DFT results

HSE06 run on NaYO2 in P63/mmc finished: calculated band gap = 5.50 eV
TASK run on Zn₂CdSe₂Te in P3m1, no. 156 finished: calculated band gap = 1.13 eV
HSEsol run on Sr₄GeSe₅ in I4, no. 79, fixed Ca₄GeSe₅ cell finished: calculated band gap = 2.21 eV
DD-r2SCANH run on Mg₂SrTeO₆ in R3̄, no. 148 finished: calculated band gap = 6.68 eV